Sb(C₃H₂O₄)(OH)₄⁻ (aq), octahedral, singlet, ligand bound by 2 carboxyl O; ligand, in any protonation state: malonate
functional: B3LYP-D4/C-PCM with 12 explicit outer waters
mean Sb–O_carboxyl distance: 2.080 Å
mean antimony–oxygen distance for coordinated OH⁻: 1.989 Å
number of H-bonds donated to outer-shell waters: 3
number of hydrogen bonds accepted from outer-sphere water molecules: 9